Zr7N8 (P-1), (-212) surface
functional: DFT (r2SCAN)
work function: 2.30 eV